Computed values

Y2Pt3PdSi2 [P3m1], on the lattice of Y2Pt3PdGa2 by r2SCAN → density of states within about 0.2 eV of the Fermi level 0.426 states/eV per atom
LaBa3 [P-6m2, No. 187], using the Ba3Sr cell parameters by HISS (remark: without LO-TO splitting) → highest zone-center phonon frequency 73 cm⁻¹
Ca3NF3 [Pm-3m, No. 221] by r2SCAN+D3(BJ) → hole mass (harmonic mean over directions) 0.675 m_e
Sn4Co2Fe [I4/mmm, No. 139] by PBEsol → density of states within about 0.2 eV of the Fermi level 0.689 states/eV per atom, spin polarisation near the Fermi level -16.07 %, shear modulus (Hill average) 32.09 GPa, Young's modulus (Hill average) 88.00 GPa, elastic constant C11 190.1 GPa, elastic constant C12 69.75 GPa